Computed values

[hybrid DFT (HSE06)] WAl [P63/mmc], on the lattice of TaAl: mean density of states in a window of roughly ±0.2 eV centred on EF = 0.458 states/eV per atom, average vF = 7.412 10⁵ m/s
[DFT (r2SCAN)] CuSiAsSe [R3m]: mean density of states in a window of roughly ±0.2 eV centred on EF = 0.067 states/eV per atom
[hybrid DFT (HSE06)] Si5C3 [Amm2, No. 38], at 16 GPa: mean density of states in a window of roughly ±0.2 eV centred on EF = 0.233 states/eV per atom
[HSEsol] ScZrZn4Ga2 [P-6m2]: mean density of states in a window of roughly ±0.2 eV centred on EF = 0.372 states/eV per atom
[DFT (r2SCAN)] Ca-Hf-Pt compound CaHfPt2 [P4/mmm, No. 123], on the lattice of CaHfNi2: mean density of states in a window of roughly ±0.2 eV centred on EF = 0.448 states/eV per atom, average vF = 6.963 10⁵ m/s, polarization-averaged intraband plasma energy = 6.139 eV, bare in-plane plasma frequency ωp,ab = 6.259 eV, unscreened plasma frequency along c = 5.891 eV, (ρλ)_avg over directions = 10.41 10⁻¹⁶ Ω m²
[MS2] Mo-Pt compound MoPt2 [Fd-3m, No. 227] (remark: doubtful): mean density of states in a window of roughly ±0.2 eV centred on EF = 0.445 states/eV per atom
[DFT (PBEsol)] Ag-In-Sn compound AgInSn [P63mc, No. 186]: mean density of states in a window of roughly ±0.2 eV centred on EF = 0.444 states/eV per atom, polarization-averaged intraband plasma energy = 7.192 eV, bare in-plane plasma frequency ωp,ab = 7.357 eV, unscreened plasma frequency along c = 6.852 eV, (ρλ)_avg over directions = 10.15 10⁻¹⁶ Ω m², basal-plane ρλ = 9.993 10⁻¹⁶ Ω m²
[DFT-LDA] iridium oxide IrO2 [P42/mnm, No. 136], -1% uniaxial strain along [110]: mean density of states in a window of roughly ±0.2 eV centred on EF = 0.463 states/eV per atom, elastic strain energy = 1.755 meV per atom, uniaxial stress (tension positive) = -5.128 GPa